DFT results

According to CCSD(T)//ωB97X-D3(BJ), dissociative ionization of gaseous SnH2Cl into SnH2 + Cl⁺ + 2 e⁻ by electron impact (remark: not checked against measurements) has a thermochemical threshold at 0 K of 15.68 eV.

According to r2SCAN, a Ge_Al center in alpha-aluminum oxide (charge state +1) has a Ge–O interatomic distance (3 closest O neighbours) of 1.85 Å, a k_stretch(Ge–O) for the 3 nearest O atoms of 11.5 eV/Å², a 4th to 6th shortest Ge–O interatomic distance of 1.96 Å and a radial spring constant between germanium and the 4th to 6th closest oxygen atoms of 4.5 eV/Å².

According to transition-state theory on rev-vdW-DF2//r2SCAN+rVV10, the reaction SiMe3(OMe) → SiMe3* + OMe* (SiMe3(OMe) = methoxytrimethylsilane) on clean (0001) surface of ruthenium (A = 1.01 nm², P = 10 Pa) (remark: this method missed its lab check on sticking probabilities; crowded by its periodic images; from a constrained structure, not a true saddle; the product can fall back, so it assumes a further step that takes 1 s; with estimated vibrations) has a log10(r_net / s⁻¹) per site at 150 °C, competing reactions neglected of -1.7, a log10(r_net / s⁻¹) per site at 250 °C, competing reactions neglected of -4.2, a log10(r_net / s⁻¹) per site at 350 °C, competing reactions neglected of -5.9 and a log10(r_net / s⁻¹) per site at 450 °C, competing reactions neglected of -7.0.

At the r2SCAN+rVV10 level, MoO2Cl2 adsorbed on a full inhibitor layer of benzotriazole (bound by benzotriazole + NH2* → C6H4N3* + NH3; 3.4 per nm²) on amorphous Si3N4 with 4.3 NH2 and 4.3 NH per nm² (1.16 nm² cell) (remark: one patch of a glass that a learned potential made; the slab has a lower form) shows a d(O_ads–H_surf), shortest of 2.02 Å, a d(Mo_ads–N_surf), shortest of 2.32 Å, an elevation of the precursor's Mo above the highest non-hydrogen atom of the undisturbed layer of -3.2 Å and a sum of the Bader net atomic charges over the adsorbed molecule of -0.20 e.

At the r2SCAN level, interstitial Si in alpha-quartz SiO2 in P3221 (charge +2, C1 symmetry, local vibrational mode: the 3rd highest of 3 found about its light atoms, mostly of atoms other than the defect's Si, in a phonon gap) (remark: its lab check passed, but had no case like this; further local modes may be missing) shows a Δω_harm (¹⁶O → ¹⁸O at an O site 2.00 Å from the defect Si) of -29.3 cm⁻¹.

At the HSE06 ΔSCF on r2SCAN+rVV10 geometries level, an Al atom (bonded to 3 C, and to O of the surface) of intact adsorbed AlMe3 on amorphous InGaZnO4 with 6.9 OH per nm² (coverage 0.86 per nm²) (remark: not checked against measurements; one small patch, and a learned potential made the glass; the surface is metastable, as it has a lower form; at best metastable, as a reacted form is lower) shows an Al 2p3/2 binding energy shift relative to Al bonded to 3 C in gas-phase trimethylaluminum of -2.34 eV.

At the G₀W₀@r2SCAN + r2SCAN relaxation energies level, a Ru_Al center in ScAl7N8 in Cm (atomically ordered alloy, substitution at the 2a Wyckoff site, 4 neighbouring N atoms, average site–N distance 1.91 Å) (remark: less sure for a partly filled d or f shell; the host's gap may be too narrow; not converged with the cell's size; not checked against measurements) shows an ε(+1/+2) − Ev of 1.50 eV and an ε(0/+1) − Ev of 2.93 eV.

According to r2SCAN-D4/SMD//B3LYP-D4 with no outer waters, the ligand substitution [Mn(H2O)6]²⁺ + H3SiO4⁻ ⇄ [Mn(H3SiO4)(H2O)5]⁺ + H2O in aqueous medium (ligand, in any protonation state: silicate) (remark: the same calculation in ωB97M-V/SMD missed its lab check; the method's mean absolute error on like measurements is 8.8 log units) has a log₁₀ K_bind (25 °C) of 10.2.

According to r2SCAN+rVV10//rev-vdW-DF2, SiClF3 adsorbed on the Co/Si-terminated CoSi(100) surface (remark: the same calculation in rev-vdW-DF2 missed its lab check on binding energies; the slab's lower magnetic state isn't used) has a harmonic free energy of adsorption at 10 Pa and 200 °C of 0.65 eV, a harmonic free energy of adsorption at 10 Pa and 300 °C of 0.89 eV and a harmonic free energy of adsorption at 10 Pa and 400 °C of 1.12 eV.

According to ωB97M-V//ωB97X-D3(BJ), the gas-phase dissociation PCl2(SMe)⁻ → PCl(SMe)⁻ + Cl (remark: not checked against measurements) has a 0 K dissociation energy of 2.69 eV.

At the r2SCAN+rVV10 level, pyridine adsorbed on 4H-SiC(0001), with one OH on each top Si atom (1.02 intact molecules per nm²) (remark: not checked against measurements; an idealized termination) shows an adsorption energy (negative if bound) of -0.50 eV.

At the r2SCAN level, a free-standing 0.76 nm thick (110) film of Cu in Fm-3m (6 atomic layers, with 5.5 O atoms/nm² adsorbed in an ordered layer on the top face, 300 K, current along [1-10]) (remark: not checked against measurements) shows a ballistic conductance per unit width of 7.32 G₀/nm, a G_ballistic/A of 0.747 ×10¹⁵ S/m², a ratio of ballistic conductance per cross-sectional area to that of the bulk of 0.636, a conductivity ratio σ/σ_bulk assuming equal, constant relaxation times of 0.366 and a ballistic conductance relative to the clean film along the same crystal direction of 0.562.

According to r2SCAN, F on O's site in a stack of amorphous Ta2O5 between TiN(001) electrodes with 5.2 more O per nm² (10.6 Å from the electrode's outer plane at interface 1, in the amorphous Ta2O5, at a site bonded to 2 Ta, 8.6×10¹³ per cm²) (remark: one site in one model) has a formal charge state of the defect at the electrode's EF of 1 e, an electron transfer to the electrode from the defect (QTAIM/Bader), number of electrons of 0.28, a Bader effective charge of the F atom (negative = electrons gained) of -0.76 e and a shortest bond distance from the F atom, to a neighboring Ta of 2.13 Å.

At the HSE06 level, O on Ge's site in diamond-cubic Ge in Fd-3m (net spin 1 μB at charge -1 and 0 μB at charge -2) (remark: it has rearranged away from the named sites; from an extrapolated curve; such barriers missed their lab check, and real ones can be far lower) shows a classical hole capture barrier at charge -2 from the configuration coordinate diagram of 0.38 eV.

According to PBEsol on r2SCAN geometries, one impact of a neutral 25 eV Ar atom on bare monoclinic HfO2(-111) (incident along the normal, aimed at a point 0.1 Å from the highest atom, which is O, on a line that passes 0.10 Å from O at the top and 1.82 Å from Hf 0.9 Å below the top, slab at 0 K) (remark: not checked against measurements; one trajectory, not a mean) has a net energy change of the relaxed slab plus any departed species at rest, relative to the pristine slab and the free projectile of 1.74 eV.

According to r2SCAN on HSE06 geometries, interstitial Os in diamond cubic Si in Fd-3m (charge 0, spin 1, about Td symmetry) has a net spin magnetization summed over all Os sites of 0.74 electrons and a net spin magnetization summed over all Si sites of 1.25 electrons.

At the CCSD(T)//ωB97X-D3(BJ) level, the gas-phase dissociative electron attachment e⁻ + PH2(OiPr) → PH2⁻ + OiPr (remark: not checked against measurements) shows a thermochemical threshold at 0 K of 2.22 eV.

At the r2SCAN level, antipolar orthorhombic (Pbca) ZrO2 with Al on 12.5% of the cation sites, Si on 6.25% of the cation sites and compensating vacancies on 3.12% of the O sites (stress-free, one quasi-random Zr26Al4Si2O62 cell) (remark: not checked against measurements; the polar phase is strongly distorted) shows an energy difference from the polar Pca2_1 phase, E − E(Pca2_1) of -29.0 meV per formula unit.

At the optB88-vdW//r2SCAN+rVV10 level, the reaction C4H10O3P* + H2 → BuPO3H2 + H* at a full inhibitor layer of butylphosphonic acid (bound by BuPO3H2 + OH* → PC4H10O3* + H2O; 5.6 per nm²) on Cu2O(100) with 5.6 bridging OH per 100 Å² (model for the native oxide on copper) (1.43 nm² periodic slab model) (remark: r2SCAN+rVV10 missed its lab check on layers' densities and losses; a higher saddle may lie on the way; a lower path may exist) shows a TS energy relative to separated reactants of 1.57 eV and a max ΔE‡ from a minimum on the path of 0.69 eV.

According to r2SCAN+rVV10, the polar Pca2₁ phase of ZrO2 with 12.5 cat.% Gd and 12.5 cat.% Nb (fully relaxed, one Zr24Gd4Nb4O64 SQS, uniform switching through the tetragonal P4_2/nmc structure) has a mean anion displacement relative to the cations of 0.561 Å and a path-averaged Z* per anion of -1.99 e.

According to r2SCAN+rVV10, a polar o-phase (Pca21) ZrO2 (001) film with 4 layers of metal ions and vacuum on both sides (polar c axis, 1 O²⁻ moved from the negative face to the positive face per 1×2 surface supercell of 53 Å²) (remark: not checked against measurements; it may have no barrier to the lower form; rough, as the bare film leaves this phase; only metastable) has an energy change relative to the bare film per pair of surface charges added (negative = favorable) of 2.532 eV.

At the LAK on r2SCAN geometries level, an O atom (bonded to 2 Ga and 2 Zn at 1.87 to 2.10 Å) in amorphous Ga-Zn-O with Ga:Zn = 1:1 (undefected host, quenched structure no. 2) (remark: such values missed their lab check; a learned potential made the glass) shows a ¹⁷O QCC (C_Q) of 2.88 MHz.

At the rev-vdW-DF2 level, Zn in place of one Mo atom 5.0 Å below the Si-terminated tetragonal MoSi2(112) surface shows a height h of Zn above the top atoms of the bare surface of -5.01 Å, a Δr(Zn) relative to the lattice site of 0.03 Å, a distance between Zn and the closest Si atom of 2.64 Å, a distance between Zn and the closest Mo atom of 3.18 Å, a Bader charge on Zn of 0.20 e and a max. host atom displacement of 0.19 Å.

According to ωB97M-V//PBE0-D3(BJ), the gas-phase reaction NHF2 → NF2 + H (remark: not checked against measurements) has a bond dissociation enthalpy (BDE) at 298 K of 308.0 kJ mol⁻¹, a reaction Gibbs free energy at 298 K and 1 bar of 275 kJ mol⁻¹, a reaction Gibbs free energy at 500 K and 1 bar of 251 kJ mol⁻¹ and a reaction Gibbs free energy at 700 K and 1 bar of 227 kJ mol⁻¹.

According to r2SCAN with HSE06 band edges, C on B's site in zinc-blende BP in F-43m (remark: may be too deep; only probably shallow; this method missed its lab check) has an ε(0/+1) − Ev of 1.88 eV and an Ec − ε(0/+1) of 0.08 eV.

At the ωB97M-V/SMD//B3LYP-D4 with no outer waters level, [Cu(CHO2)(H2O)5]⁺(aq) (octahedral, doublet, ligand bound by 1 carboxyl O; ligand, in any protonation state: formate) shows an E(HOMO) of -10.559 eV, an ε_LUMO (orbital may be diffuse) of -0.780 eV, a Gibbs energy of solvation in a continuum solvent of -359.4 kJ mol⁻¹ and a dipole moment about the center of mass of 13.57 D.

At the r2SCAN + spin-orbit coupling level, La3AlC in Pm-3m (r2SCAN structure) shows a Fermi velocity averaged over the Fermi surface of 3.14 ×10⁵ m/s.

According to transition-state theory on HSE06-D3(BJ)//r2SCAN+rVV10, the reaction Br* + H* → HBr(g) (recombinative desorption) at two neighbouring top atoms (Ge-Br and Ge-H) on otherwise hydrogen-terminated Si(111) surface (1.15 nm² simulation cell) (remark: r2SCAN+rVV10 missed its lab check on barriers; the products lie above the transition state) has a lg(k/s⁻¹) at 400 °C of -4.6, a lg(k/s⁻¹) at 600 °C of -0.4, a lg(k/s⁻¹) at 800 °C of 2.2 and a lg(k/s⁻¹) at 1000 °C of 4.0.

According to r2SCAN+rVV10//PBE0-D3(BJ), the gas-phase reaction cyclo[CH2CH2CH2CH2CH2CH2CHCH] → cyclo[CH2CH2CH2CH2CH2CHCHCH] + H (remark: not checked against measurements) has a heat of reaction, ΔH, at 298 K of 320.2 kJ mol⁻¹.

At the optB88-vdW//rev-vdW-DF2 level, Magnéli phase Ti6O11 in P-1 (remark: not checked against measurements; has imaginary modes; its phonons are doubtful; open d shells are described poorly without a U) shows a ΔfH at T = 298 K, harmonic, referenced to Ti(s) + O2(g) at p(O2) = 1 bar of -3.269 eV per atom.

According to r2SCAN + dilute-defect thermodynamics, hafnium disilicide in Cmcm (0.2 atomic percent excess hafnium) (remark: this method missed its lab check on diffusion in compounds) has an effective activation energy for diffusion via Si vacancies along the b axis at 300 °C (formation + migration) of 1.77 eV, an Ea = E_f + Em for diffusion along [010] mediated by Hf antisite-vacancy pairs at 300 °C, effective value of 3.76 eV and an effective activation energy for diffusion via Si interstitials along the b axis at 300 °C (formation + migration) of 5.54 eV.

At the r2SCAN+rVV10//rev-vdW-DF2 level, MoCl4* → MoCl3* + Cl* on Mo(110) already carrying 10.7 × 10¹⁴ H adatoms/cm² (periodic surface cell of 1.12 square nanometres) (remark: the same calculation in rev-vdW-DF2 missed its lab check on clean surfaces' barriers; it may split as it lands) shows an ETS − EIS, with the adsorbed reactant as initial state of 0.30 eV.